PET-OMat-S (machine-learned potential) predicts that the neutral V_Pd defect in GaCuPdIr (space group F-43m) (32-atom supercell, referenced to the pure elements) has a formation energy of 1.24 eV.
hybrid DFT (HSE06) predicts that AlGa3Ba (space group I4mm) has a calculated E_gap of 0.00 eV.
rMS-RPBEl predicts that the (110) surface of IrAl3 (space group Pnma) (7.8 Å film) (remark: doubtful: it includes the strain energy of another functional's geometry) has a surface energy per unit area of 1.53 J/m².
PET-MAD-S 1.6 (machine-learned potential) gives the neutral V_As defect in KRb2As (space group P6_3/mmc) (32-atom supercell, referenced to the pure elements) a formation energy of 2.58 eV.
DFT (r2SCAN) gives a (101)-oriented CoRhTa4 surface (space group P4/mcc) (d_slab = 5.8 Å) an average DOS within approximately ±0.2 eV of the Fermi level of 0.960 states/eV per atom.
DFT (PBEsol) gives Ta2ScYO8 (space group P2) an atomic volume of 12.1 Å³ per atom.
DFT (PBEsol) predicts that the neutral Sr_i defect in SrLi2Se2 (space group P-3m1) (supercell size: 30 atoms) (remark: doubtful) has a total magnetic moment per cell of 0.300 μ_B and a maximum spin magnetic moment on a single atom of 0.019 μ_B.
optPBE-vdW predicts that the Zr_Hf defect in AlHf4P (space group I422) (sublattice concentration 1/16) has an average DOS within approximately ±0.4 eV of the Fermi level of 0.505 states/eV per atom.
DFT (r2SCAN) gives the Ta_Cu defect in L12 Cu3Au (space group Pm-3m) (sublattice concentration 1/24) an a-axis length of 3.758 angstrom, a ⟨d⟩ from the doped site to its 12 NNs of 2.689 angstrom and a per-atom volume change ΔV/V_0 of 1.682 %.
vdW-DF3-opt2 predicts that a (100)-oriented Ir2LaGeSi surface (space group I4mm) (d_slab = 16.5 Å) has an average DOS within approximately ±0.2 eV of the Fermi level of 0.476 states/eV per atom.
DFT (LDA) gives the neutral V_Ga defect in GaTlLi2Se4 (space group I-4) (supercell size: 64 atoms) a total magnetic moment per cell of 0.988 μ_B and a maximum spin magnetic moment on a single atom of 0.260 μ_B.
DFT (r2SCAN) predicts that ZrTi2C3 (space group I4/mmm) has an average DOS within approximately ±0.2 eV of the Fermi level of 0.126 states/eV per atom.
SCAN predicts that the Sb_Se defect (6-fold site) in Ge2Se3 (space group R-3m) (sublattice concentration 1/21) has an average DOS within approximately ±0.4 eV of the Fermi level of 0.397 states/eV per atom.
TM predicts that the neutral La_i defect in ZnLa2Ca (space group P4/mmm) (supercell size: 32 atoms) has an average DOS within approximately ±0.4 eV of the Fermi level of 1.197 states/eV per atom.
DFT (PBEsol) predicts that AlAgYLa (space group P4mm) has a compression modulus of 62 GPa.
DFT (r2SCAN) predicts that ordered Li0.5Na0.5PbBr2.5Cl0.5 (space group P1) has an electron effective mass of 1.15 m0.